DFT results

According to PBEsol, FeMn2CrTa2 [C2/m] has a magnetic moment of 0.38 μ_B/atom.
At the PET-OMAD-S (machine-learned potential) level, MoTa8W3 [Immm] (under 4 GPa) (remark: without LO-TO splitting) shows a highest phonon wavenumber at q = 0 (without LO–TO splitting) of 221 1/cm.